Computed values

| Compound | Space group | experimental value | Method | Result |
|---|---|---|---|---|
| Y2Sc3O7 | C2/m | - | r²SCAN | density 4.96 g/cm³; energy above competing phases 15 meV/atom; cohesive energy 7.09 eV/atom; states at Fermi level 0.10 per eV per atom |
| orthorhombic MgHf₃B₈ (magnesium hafnium boride) | Pmmm, #47 | - | r²SCAN | density 9.09 g/cm³; energy above competing phases 40 meV/atom; cohesive energy 6.68 eV/atom; states at Fermi level 0.20 per eV per atom |
| cubic CdIn₆As₄Se₄ | F-43m, #216 | - | r2SCAN+rVV10 | density 5.39 g/cm³; cohesive energy 3.17 eV/atom |
| Rb2Te2 | Pbam | - | r2SCAN+rVV10 | density 4.55 g/cm³; energy above competing phases 24 meV/atom; cohesive energy 2.68 eV/atom |
| monoclinic HNO₃ | Cm, #8 | HNO3 (P21/c): density 1.895 g/cm³ (single crystal, calculated from lattice constants, X-ray) | r2SCAN+rVV10 | density 2.02 g/cm³; energy above competing phases 27 meV/atom; cohesive energy 3.61 eV/atom |
| rhombohedral intermetallic Hg₆Cd | R-3, #148 | - | r²SCAN | density 11.99 g/cm³; cohesive energy 0.55 eV/atom; states at Fermi level 0.28 per eV per atom |
| monoclinic Gd₂RhIrB₄ (gadolinium rhodium iridium boride) | P2₁/m, #11 | - | r2SCAN+rVV10 | density 10.72 g/cm³; energy above competing phases -10 meV/atom; cohesive energy 6.65 eV/atom; states at Fermi level 0.11 per eV per atom |
| orthorhombic Cd₂BiSb (cadmium bismuth antimonide) | P2₁2₁2₁, #19 | - | r2SCAN+rVV10 | density 7.68 g/cm³; cohesive energy 2.02 eV/atom; states at Fermi level 0.012 per eV per atom |
| Ba2MnTaO6 | I4/mmm | - | r2SCAN+U | density 7.48 g/cm³; energy above competing phases 2 meV/atom |
| monoclinic AlBO₃ | C2/c, #15 | - | r²SCAN | density 3.81 g/cm³; energy above competing phases 51 meV/atom; cohesive energy 6.57 eV/atom |
| full-Heusler Fe₂TiGe | Fm-3m, #225 | - | r²SCAN | density 8.18 g/cm³; energy above competing phases 95 meV/atom; cohesive energy 4.76 eV/atom |
| Sr4CdSi7 | C2 | - | r²SCAN | density 3.88 g/cm³; energy above competing phases 30 meV/atom; cohesive energy 3.81 eV/atom; states at Fermi level 0.29 per eV per atom |
| orthorhombic Mg₈GeSb | Pmmm, #47 | - | vdW-DF-cx | density 2.70 g/cm³; energy above competing phases 88 meV/atom; states at Fermi level 0.33 per eV per atom |
| NaCl-type FeN | - | - | r²SCAN | density 6.16 g/cm³; energy above competing phases 226 meV/atom; cohesive energy 4.65 eV/atom |
| NaZnBiSb | I4/mmm | - | r²SCAN | density 6.18 g/cm³; energy above competing phases 119 meV/atom; cohesive energy 2.04 eV/atom; states at Fermi level 0.31 per eV per atom |
| cubic intermetallic LiMgPtCd | F-43m, #216 | - | r2SCAN+rVV10 | density 8.82 g/cm³; energy above competing phases 91 meV/atom; cohesive energy 3.19 eV/atom; states at Fermi level 0.29 per eV per atom |